## alpha-quartz SiO2 [P3221], F on O's site next to Ge on Si's site, charge 0, spin 1/2, about C1 symmetry, nucleus: O with 2 Si at 1.61 to 1.62 Å, 2.8 Å from the atom with the most spin
DFT-HSE06 results
principal ¹⁷O hyperfine value (smallest in size): -53.7 MHz
principal ¹⁷O hyperfine value (middle in size): -53.9 MHz
principal ¹⁷O hyperfine value (largest in size): -79.2 MHz
core-polarization part of the isotropic ¹⁷O hyperfine coupling: 5.79 MHz

## monoclinic hafnia [No. 14], Au$_\text{i}$, charge 0, spin 1/2, about C1 symmetry, nucleus: O with 3 Hf at 2.12 to 2.23 Å and 1 Au at 2.26 Å, 2.26 Å from the atom with the most spin
DFT-HSE06 results
remark: this charge is never the stable one
principal ¹⁷O hyperfine value (smallest in size): -18.2 MHz
principal ¹⁷O hyperfine value (middle in size): -18.4 MHz
principal ¹⁷O hyperfine value (largest in size): -113 MHz
core-polarization part of the isotropic ¹⁷O hyperfine coupling: 27.3 MHz